GeBiSb<sub>3</sub>Te<sub>7</sub> (P3m1), under biaxial strain of +0.75% in the (0001) plane; DFT-LDA; theoretical VBM–CBM gap 0.2 eV
Hg<sub>2</sub>ZnSTe<sub>2</sub> (P3m1); DFT (PBE); mean atomic volume 31 Å3/atom